DFT results

At the DFT-r2SCAN level, ordered Mg0.6Hg0.4BeF4 [I4_1/amd] shows a density of 4.56 g cm⁻³, an energy relative to competing phases of 68 meV per atom and an E_coh of 4.58 eV atom⁻¹.
At the DFT-r2SCAN level, ordered Mg0.25Zn1.75GeO4 [P2/m] shows a density of 5.93 g cm⁻³ and an E_coh of 4.42 eV atom⁻¹.